Computed values

Y$_{\mathrm{Si}}$ in 3C-carborundum (using elemental reference phases for the atomic chemical potentials) was studied in HSE06 (remark: a hybrid suits this metal reservoir poorly; not checked against measurements), where its formation energy for E$_F$ in the middle of the band gap equals 4.48 eV, its equilibrium charge state for a mid-gap Fermi level equals -1 e, its E$_{form}$ at the VBM (q = +1) equals 4.28 eV, its E$_{form}$ at the VBM (q = 0) equals 4.66 eV and its E$_{form}$ at the VBM (q = -1) equals 5.59 eV.